Simulation summary

orthorhombic tantalum(V) nitride, Mg incorporated on the Ta sublattice, 8f position, CN = 6 (N), average neighbour distance 2.09 Å
functional: DFT (r2SCAN)
remark: this charge state isn't settled
m_loc(Mg), q = 0, PAW-sphere projection: 0.00 Bohr magnetons

monoclinic WO₃ (tungsten(VI) oxide) in P2₁/c, monoclinic, Mg incorporated on the W sublattice
functional: DFT (r2SCAN)
remark: this charge state isn't settled
m_loc(Mg), q = +1, PAW-sphere projection: 0.00 Bohr magnetons
m_loc(Mg), q = -1, PAW-sphere projection: 0.00 Bohr magnetons

sinoite (disilicon dinitride oxide), Mg incorporated on the Si sublattice
functional: DFT (r2SCAN)
remark: the spin is unsure; this charge state isn't settled
m_loc(Mg), q = 0, PAW-sphere projection: -0.01 Bohr magnetons